Calculated properties

Mg3RhAl3Si2 in P-62m was studied in PET-MAD-S 1.6 (machine-learned potential) (remark: without LO-TO splitting), where its top zone-centre optical mode equals 348 1/cm. Within PET-MAD-S 1.6 (machine-learned potential), Nb<sub>5</sub>Ir<sub>4</sub>Rh in P4/mmm (remark: without LO-TO splitting) is found to have a top zone-centre optical mode of 256 1/cm. Ta<sub>3</sub>W<sub>4</sub>Mo<sub>2</sub> in P-3m1 was studied in DFT-PBEsol (remark: without LO-TO splitting), where its top zone-centre optical mode equals 221 1/cm. IrNi in I4<sub>1</sub>/amd was studied in SevenNet-0 (machine-learned potential) (remark: without LO-TO splitting), where its top zone-centre optical mode equals 209 1/cm. Mn<sub>2</sub>Pd<sub>3</sub>Au<sub>6</sub> in C2/m was studied in PET-OMat-S (machine-learned potential) (remark: without LO-TO splitting), where its top zone-centre optical mode equals 166 1/cm. Within SevenNet-0 (machine-learned potential), ordered Sc<sub>2</sub>S<sub>2.5</sub>Se<sub>0.5</sub> in C2/m (remark: without LO-TO splitting) is found to have a top zone-centre optical mode of 315 1/cm. SrYAgSe<sub>3</sub> in P2<sub>1</sub>/m was studied in DFT-PBEsol (remark: without LO-TO splitting), where its top zone-centre optical mode equals 201 1/cm. Nb<sub>4</sub>RhPt<sub>3</sub> in P4/mmm was studied in PET-OMAD-S (machine-learned potential) (remark: without LO-TO splitting), where its top zone-centre optical mode equals 225 1/cm. CaMgIn in Pnma was studied in DFT-PBEsol (remark: without LO-TO splitting), where its top zone-centre optical mode equals 226 1/cm. HfZrCSi in P4/mmm was studied in DFT-PBEsol (remark: without LO-TO splitting), where its top zone-centre optical mode equals 477 1/cm. Within DFT-PBEsol, Cu<sub>2</sub>InSn in Pmmn (remark: without LO-TO splitting) is found to have a top zone-centre optical mode of 241 1/cm. Mn<sub>3</sub>Ni in I4/mmm was studied in MEAM (force field) (remark: without LO-TO splitting), where its top zone-centre optical mode equals 237 1/cm. Ir<sub>8</sub>Ni in I4/mmm was studied in SevenNet-0 (machine-learned potential) (remark: without LO-TO splitting), where its top zone-centre optical mode equals 171 1/cm. Within MACE-MPA-0 (machine-learned potential), Mg<sub>3</sub>HfNi<sub>4</sub> in P4/mmm (remark: without LO-TO splitting) is found to have a top zone-centre optical mode of 299 1/cm. Within DFT-PBEsol, LaNiBi in F-43m (remark: without LO-TO splitting) is found to have a top zone-centre optical mode of 143 1/cm. CsAu<sub>2</sub>P in Cmcm was studied in DFT-PBEsol (remark: without LO-TO splitting), where its top zone-centre optical mode equals 400 1/cm. Within PET-OMat-S (machine-learned potential), TiVO<sub>4</sub> in C2/m (remark: without LO-TO splitting) is found to have a top zone-centre optical mode of 817 1/cm. Within PET-OMat-S (machine-learned potential), MnRu<sub>5</sub>Ga<sub>4</sub> in P4/mmm (remark: without LO-TO splitting) is found to have a top zone-centre optical mode of 274 1/cm. Ru<sub>3</sub>Ir<sub>2</sub>Ni in P3m1 was studied in SevenNet-l3i5 (machine-learned potential) (remark: without LO-TO splitting), where its top zone-centre optical mode equals 251 1/cm. Within DFT-PBEsol, Hf<sub>2</sub>ZrO in Pnna (remark: without LO-TO splitting) is found to have a top zone-centre optical mode of 428 1/cm. Within DFT-r2SCAN, MnCo<sub>3</sub>Al<sub>2</sub> in P4/mmm (remark: without LO-TO splitting) is found to have a top zone-centre optical mode of 394 1/cm. Within DFT-PBEsol, Au<sub>6</sub>Sn<sub>3</sub>Bi in Cmc2<sub>1</sub> (remark: without LO-TO splitting) is found to have a top zone-centre optical mode of 161 1/cm. Ga<sub>5</sub>Al<sub>7</sub> in C2/m was studied in MACE-MPA-0 (machine-learned potential) (remark: without LO-TO splitting), where its top zone-centre optical mode equals 229 1/cm. Within PET-MAD-S 1.6 (machine-learned potential), Hf<sub>4</sub>PdCu in P4/mmm (remark: without LO-TO splitting) is found to have a top zone-centre optical mode of 158 1/cm. Within PET-MAD-S 1.6 (machine-learned potential), HfSnS<sub>2</sub> in R-3m (remark: without LO-TO splitting) is found to have a top zone-centre optical mode of 351 1/cm. ordered RuGe<sub>0.5</sub>Si<sub>0.5</sub> in Fm-3m was studied in PET-OMat-S (machine-learned potential) (remark: without LO-TO splitting), where its top zone-centre optical mode equals 265 1/cm. Within DFT-PBEsol, LaZrAs in P4/nmm (remark: without LO-TO splitting) is found to have a top zone-centre optical mode of 250 1/cm. VSn<sub>2</sub>Se<sub>6</sub> in R-3 was studied in rVV10 (remark: not the ground state; doubtful; without LO-TO splitting), where its top zone-centre optical mode equals 207 1/cm. HfRhPtIn in I-4m2 was studied in DFT-PBEsol (remark: without LO-TO splitting), where its top zone-centre optical mode equals 186 1/cm. Within DFT-PBEsol, K<sub>2</sub>CdGeSe<sub>4</sub> in I-42m (remark: without LO-TO splitting) is found to have a top zone-centre optical mode of 268 1/cm. Within PET-MAD-S 1.6 (machine-learned potential), MgPb3SnS5 in R3m (remark: without LO-TO splitting) is found to have a top zone-centre optical mode of 298 1/cm. TaSn3S6Se2 in Pm was studied in rVV10 (remark: without LO-TO splitting), where its top zone-centre optical mode equals 332 1/cm.